Calculated properties

Crystal & Symmetry & Theory & Remark & Result \\
\hline
tetragonal AlCoFe$_2$C & P4/mmm, #123 & r2SCAN & - & volume 11 Å³/atom \\
rhombohedral PdMnBi$_2$O$_6$ & R3, #146 & HSE06 & - & calculated band gap 1.2 eV \\
orthorhombic Pd$_2$Sr$_3$As$_3$ & Cmcm, #63 & r2SCAN+rVV10 & - & resistivity times mean free path along worst axis 106 ×10⁻¹⁶ Ω m² \\
triclinic C$_{15}$H$_{13}$BrCl$_2$N$_2$O$_3$ & P-1, #2 & r2SCAN+rVV10 & - & electrons per atom (filled shells, N 2p) 3.7; band centre from the valence band top (filled shells, N 2p) -5.12 eV; electrons per atom (filled shells, Br 4p) 5.0; band centre from the valence band top (filled shells, Br 4p) -2.28 eV; electrons per atom (filled shells, Cl 3p) 5.0; band centre from the valence band top (filled shells, Cl 3p) -3.46 eV \\
orthorhombic In$_3$Rh$_5$ & Cmmm, #65 & r2SCAN & - & resistivity times mean free path along worst axis 16.1 ×10⁻¹⁶ Ω m² \\
tetragonal Ir$_2$TiHfCa & I-4m2, #119 & r2SCAN & - & reflectance (450 nm) 44 %; reflectance (550 nm) 43 %; reflectance (633 nm) 46 %; reflectance (650 nm) 47 % \\
orthorhombic IrMo$_3$Ta$_4$ & Pmmm, #47 & r2SCAN & metallic, and in good metals electrons carry most of the heat & bulk over shear modulus 2.48; longitudinal sound speed 5.08 km/s; transverse sound speed 2.60 km/s; mean sound speed 2.92 km/s; Debye temperature 341 K; minimum lattice thermal conductivity 0.88 W/(m K) \\
CsBe2GaCl6 & C2/c & r2SCAN+rVV10 & - & band centre from the valence band top (filled shells, Cl 3p) -2.01 eV \\
monoclinic AcPm$_2$Tl$_3$Te$_6$ & C2/m, #12 & r2SCAN+rVV10 & - & formation energy -1.3 eV/atom \\
Ra2UO4 & Pbam & r2SCAN+U shifted to the HSE06 gap & - & refractive index at 589 nm (along a) 2.20; refractive index at 589 nm (along b) 2.05; refractive index at 589 nm (along c) 2.11 \\
orthorhombic ScY$_2$Se$_3$ & Immm, #71 & r2SCAN & - & bulk modulus 85 GPa \\
orthorhombic Pt$_4$CoFe$_5$ & Pmmm, #47 & r2SCAN & - & nearest neighbours (Fe–Fe) 2.45 Å; nearest neighbours (Fe–Co) 2.57 Å; nearest neighbours (Fe–Pt) 2.65 Å \\
orthorhombic Pd$_3$TaTi$_2$ & Cmmm, #65 & r2SCAN & - & elastic constant (C11) 215 GPa; elastic constant (C12) 168 GPa; elastic constant (C13) 136 GPa; elastic constant (C22) 218 GPa; elastic constant (C23) 140 GPa; elastic constant (C33) 294 GPa \\
tetragonal Cu$_2$Bi$_2$LaO$_4$Te$_2$ & I4/mmm, #139 & r2SCAN+rVV10 & - & electrons per atom (filled shells, Te 5s) 1.8; band centre from the Fermi level (filled shells, Te 5s) -11.54 eV; electrons per atom (filled shells, Te 5p) 4.7; band centre from the Fermi level (filled shells, Te 5p) -3.01 eV \\
tetragonal InPt$_9$Mn$_2$ & P4/mmm, #123 & r2SCAN & - & mean Bader charge (Mn) 1.13 e; mean Bader charge (Pt) -0.38 e; mean Bader charge (In) 1.14 e \\
trigonal Ru$_3$Zr$_2$Sc & P-3m1, #164 & r2SCAN & - & colour CIELAB (L*) 75; colour CIELAB (a*) 3; colour CIELAB (b*) 2; colour CIELAB (C*) 4 \\